Simulation summary

1. a-Ga-Zn-O (cation ratio Ga:Zn = 1:5), Zn atom (bonded to 4 O at 1.95 to 2.08 Å) (the lower in coupling of 2 such), defect-free, melt-quenched sample 5: LAK on r2SCAN geometries (remark: such values missed their lab check; a learned potential made the glass) nuclear quadrupole coupling constant C_Q of ⁶⁷Zn 11.8 MHz
2. a-In-Zn-O (cation ratio In:Zn = 1:2), Zn atom (with a share of the trapped electrons; neighbours O at 1.95, 1.99 and 2.08 Å; nearest metal Zn at 2.48 Å; 1.68 Å from the defect) at an O vacancy (charge 0; the missing O was bonded to 4 Zn; nearest metals Zn at 1.6 Å, Zn at 1.7 Å, Zn at 1.8 Å, Zn at 2.4 Å and Zn at 3.4 Å): r2SCAN (remark: such values missed their lab check; a learned potential made the glass; the sign means little, as η is near 1) nuclear quadrupole coupling constant C_Q of ⁶⁷Zn -16.9 MHz, quadrupolar asymmetry parameter η_Q 0.87
3. a-In-Zn-O (cation ratio In:Zn = 1:5), Zn atom (bonded to 4 O at 1.95 to 2.11 Å), defect-free, melt-quenched sample 4: r2SCAN with semicore states (remark: such values missed their lab check; a learned potential made the glass) nuclear quadrupole coupling constant C_Q of ⁶⁷Zn 31.4 MHz
4. a-Ga-Zn-O (cation ratio Ga:Zn = 1:1), Zn atom (bonded to 4 O; 3.88 Å from the defect) at an O vacancy with one H 2.2 Å away (charge -1; as H on metal; the missing O was bonded to 1 Ga and 3 Zn; the metals nearest to the vacant site are Zn at 1.5 Å, Zn at 1.9 Å, Zn at 2.1 Å, Ga at 2.3 Å and Ga at 3.4 Å): r2SCAN (remark: such values missed their lab check; a learned potential made the glass; the structure isn't a minimum in HSE06; metals trap two of the electrons) nuclear quadrupole coupling constant C_Q of ⁶⁷Zn 14.4 MHz, quadrupolar asymmetry parameter η_Q 0.28
5. amorphous oxide with a metal composition of In:Ga:Zn = 5:1:6, Zn atom (bonded to 4 O; 2.62 Å from the defect) at interstitial H (charge -1; as a hydroxyl; nearest metals Ga at 2.4 Å, In at 2.5 Å, Ga at 2.5 Å, Zn at 2.6 Å and Zn at 2.6 Å): r2SCAN (remark: such values missed their lab check; a learned potential made the glass; it may ionize in a larger cell; metals trap two of the electrons, and in HSE06 such forms are almost never as stable as charge +1; includes a lasting rearrangement of the glass) nuclear quadrupole coupling constant C_Q of ⁶⁷Zn -5.3 MHz, quadrupolar asymmetry parameter η_Q 0.66
6. a-Ga-Zn-O (cation ratio Ga:Zn = 1:2), Zn atom (bonded to 4 O at 1.95 to 2.12 Å), defect-free, melt-quenched sample 5: r2SCAN with semicore states (remark: such values missed their lab check; a learned potential made the glass) nuclear quadrupole coupling constant C_Q of ⁶⁷Zn 26.0 MHz
7. amorphous In-Ga-Zn oxide (In:Ga:Zn = 1:3:6), Zn atom (with a share of the trapped electrons; neighbours O at 1.99, 2.13 and 2.15 Å; H at 2.20 Å; nearest metal Zn at 2.53 Å; 1.63 Å from the defect) at an O vacancy holding one H (charge -1; as H on metal; the missing O was bonded to 1 In, 1 Ga and 2 Zn; nearest metals Zn at 1.6 Å, Zn at 1.8 Å, Ga at 2.2 Å, In at 2.3 Å and Zn at 2.6 Å): LAK on r2SCAN geometries (remark: such values missed their lab check; a learned potential made the glass; it may ionize in a larger cell; metals trap two of the electrons, and in HSE06 such forms are almost never as stable as charge +1; the sign means little, as η is near 1) nuclear quadrupole coupling constant C_Q of ⁶⁷Zn 22.5 MHz, quadrupolar asymmetry parameter η_Q 0.92
8. amorphous Ga-Zn oxide (Ga:Zn = 5:1), Zn atom (bonded to 4 O; to 3 O without the defect; 2.54 Å from the defect) at interstitial H (charge -1; as a hydroxyl; nearest metals Ga at 2.4 Å, Zn at 2.5 Å, Zn at 2.5 Å, Ga at 2.6 Å and Ga at 2.7 Å): r2SCAN (remark: such values missed their lab check; a learned potential made the glass; metals trap two of the electrons; includes a lasting rearrangement of the glass) nuclear quadrupole coupling constant C_Q of ⁶⁷Zn 30.1 MHz, quadrupolar asymmetry parameter η_Q 0.41
9. amorphous In-Ga-Zn oxide (In:Ga:Zn = 2:1:1), Zn atom (bonded to 4 O at 1.87 to 2.07 Å), defect-free, quenched sample 8: r2SCAN with semicore states (remark: such values missed their lab check; a learned potential made the glass) nuclear quadrupole coupling constant C_Q of ⁶⁷Zn -30.0 MHz
10. amorphous oxide with a metal composition of In:Ga:Zn = 2:1:3, Zn atom (bonded to 4 O and 1 H; to 5 O without the defect; 1.76 Å from the defect) at an O vacancy holding one H (charge +1; as H on metal; the missing O was bonded to 1 In, 1 Ga and 2 Zn; nearest metals Zn at 1.8 Å, Zn at 1.9 Å, In at 2.2 Å, Ga at 2.3 Å and Zn at 3.4 Å): HSE06 on r2SCAN geometries (remark: such values missed their lab check; a learned potential made the glass) nuclear quadrupole coupling constant C_Q of ⁶⁷Zn -15.2 MHz
11. a-In-Zn-O (cation ratio In:Zn = 1:1), Zn atom (bonded to 4 O; 2.47 Å from the defect) at interstitial H (charge -1; as a hydroxyl; nearest metals Zn at 2.4 Å, Zn at 2.5 Å, Zn at 2.8 Å, Zn at 2.8 Å and Zn at 2.8 Å): LAK on r2SCAN geometries (remark: such values missed their lab check; a learned potential made the glass; it may ionize in a larger cell; metals trap two of the electrons, and in HSE06 such forms are almost never as stable as charge +1) nuclear quadrupole coupling constant C_Q of ⁶⁷Zn 25.1 MHz
12. a-Ga-Zn-O (cation ratio Ga:Zn = 2:1), Zn atom (bonded to 4 O at 1.91 to 2.09 Å), defect-free, melt-quenched sample 8: LAK on r2SCAN geometries (remark: such values missed their lab check; a learned potential made the glass) nuclear quadrupole coupling constant C_Q of ⁶⁷Zn 32.1 MHz
13. amorphous oxide with a metal composition of In:Ga:Zn = 3:1:2, Zn atom (bonded to 4 O; 3.17 Å from the defect) at an O vacancy (charge +2; the missing O was bonded to 2 In, 1 Ga and 1 Zn; nearest metals In at 1.9 Å, Ga at 2.0 Å, In at 2.6 Å, In at 2.9 Å and Zn at 3.2 Å): HSE06 on r2SCAN geometries (remark: such values missed their lab check; a learned potential made the glass; includes a lasting rearrangement of the glass; the sign means little, as η is near 1) nuclear quadrupole coupling constant C_Q of ⁶⁷Zn -21.9 MHz
14. a-In-Zn-O (cation ratio In:Zn = 1:3), Zn atom (bonded to 4 O; 2.34 Å from the defect) at interstitial H (charge +1; as a hydroxyl; nearest metals Zn at 2.3 Å, Zn at 2.5 Å, In at 2.8 Å, In at 2.8 Å and In at 3.0 Å): HSE06 on r2SCAN geometries (remark: such values missed their lab check; a learned potential made the glass; includes a lasting rearrangement of the glass; the sign means little, as η is near 1) nuclear quadrupole coupling constant C_Q of ⁶⁷Zn 11.7 MHz
15. InGaZnO4 (amorphous, quench rate = 3 K/ps), Zn atom (bonded to 4 O; to 5 O without the defect; 2.20 Å from the defect) at an O vacancy holding two H (charge +2; as one H on metal and a hydroxyl; the missing O was bonded to 2 In and 2 Zn; nearest metals In at 2.1 Å, In at 2.1 Å, Zn at 2.2 Å, Zn at 2.5 Å and Ga at 3.4 Å): LAK on r2SCAN geometries (remark: such values missed their lab check; a learned potential made the glass) nuclear quadrupole coupling constant C_Q of ⁶⁷Zn 29.7 MHz
16. amorphous oxide with a metal composition of In:Ga:Zn = 1:4:1, Zn atom (bonded to 5 O; to 4 O without the defect; 2.48 Å from the defect) at an O vacancy with one H 2.5 Å away (charge +1; as H on metal; the missing O was bonded to 3 Ga; the metals nearest to the vacant site are Ga at 1.8 Å, Ga at 2.2 Å, Ga at 2.3 Å, Zn at 2.8 Å and Ga at 3.1 Å): HSE06 on r2SCAN geometries (remark: such values missed their lab check; a learned potential made the glass; the sign means little, as η is near 1) nuclear quadrupole coupling constant C_Q of ⁶⁷Zn 6.7 MHz
17. amorphous oxide with a metal composition of In:Ga:Zn = 1:1:4, Zn atom (with a share of the trapped electrons; neighbours O at 2.01, 2.02 and 2.03 Å; nearest metal Zn at 2.59 Å; 4.01 Å from the defect) at interstitial H (charge -1; as a hydroxyl; nearest metals Zn at 2.3 Å, Zn at 2.5 Å, Zn at 2.5 Å, Zn at 2.6 Å and Ga at 2.9 Å): r2SCAN (remark: such values missed their lab check; a learned potential made the glass; it may ionize in a larger cell; metals trap two of the electrons, and in HSE06 such forms are almost never as stable as charge +1; includes a lasting rearrangement of the glass; the sign means little, as η is near 1) nuclear quadrupole coupling constant C_Q of ⁶⁷Zn 13.5 MHz, quadrupolar asymmetry parameter η_Q 0.99